## gas-phase reaction TaF5 + H2O → TaF4(OH) + HF
transition-state theory on ωB97M-V//PBE0-D3(BJ) results
remark: not checked against measurements; the saddle lies below the separated products; the barrier from the reactants' complex may be much higher
log10 of the rate per molecule in s⁻¹ under 100 Pa of the co-reactant (200 °C): 2.4
log10 of the rate per molecule in s⁻¹ under 100 Pa of the co-reactant (300 °C): 2.5
log10 of the rate per molecule in s⁻¹ under 100 Pa of the co-reactant (400 °C): 2.6

## gas-phase reaction SiMe3(NMe2) + HF → SiMe3F + HNMe2
transition-state theory on r2SCAN-D4//PBE0-D3(BJ) results
remark: not checked against measurements; the barrier from the reactants' complex may be much higher
log10 of the rate per molecule in s⁻¹ under 100 Pa of the co-reactant (200 °C): 1.7
log10 of the rate per molecule in s⁻¹ under 100 Pa of the co-reactant (300 °C): 1.8
log10 of the rate per molecule in s⁻¹ under 100 Pa of the co-reactant (400 °C): 1.8

## gas-phase reaction In(Me-amd) + H2O → In(OH) + HMe-amd, Me-amd: N,N'-dimethylacetamidinato
transition-state theory on ωB97M-V//PBE0-D3(BJ) results
remark: not checked against measurements; the saddle lies below the separated products; the reactants first form a complex; the barrier from the reactants' complex may be much higher
log10 of the rate per molecule in s⁻¹ under 100 Pa of the co-reactant (200 °C): 4.1
log10 of the rate per molecule in s⁻¹ under 100 Pa of the co-reactant (300 °C): 3.8
log10 of the rate per molecule in s⁻¹ under 100 Pa of the co-reactant (400 °C): 3.5

## gas-phase reaction PtMe2(cod) + HF → PtMeF(cod) + CH4, cod: 1,5-cyclooctadiene
transition-state theory on r2SCAN-D4//PBE0-D3(BJ) results
remark: not checked against measurements; the barrier from the reactants' complex may be much higher
log10 of the rate per molecule in s⁻¹ under 100 Pa of the co-reactant (200 °C): -4.4
log10 of the rate per molecule in s⁻¹ under 100 Pa of the co-reactant (300 °C): -3.2
log10 of the rate per molecule in s⁻¹ under 100 Pa of the co-reactant (400 °C): -2.3